Calculated properties

When oxygen vacancy near the a-HfO₂/a-Al₂O₃ interface (site in the amorphous Al₂O₃ film, 3.1 Å off interface 2, CN = 3 (Al)) is calculated with r2SCAN meta-GGA (remark: one site in one model; a metastable level in HSE06; the same calculation in HSE06 missed its lab check), the (+1/0) charge transition level above the VBM of amorphous HfO₂ is 2.89 eV.

We ran TASK on H_i point defect near the interface of a-HfO₂ on a-SiO₂ (amorphous HfO₂ layer, 4.0 Å away from interface 2, bonded to 1 oxygen when the charge is +1 and to 3 hafnium when it is -1) (remark: one site in one model; a metastable level in HSE06; the H stays a proton, with its electrons on the stack's own atoms; not converged with the cell's size; the same calculation in HSE06 missed its lab check) and found that its (+1/0) charge transition level above the VBM of amorphous HfO₂ is 4.57 eV.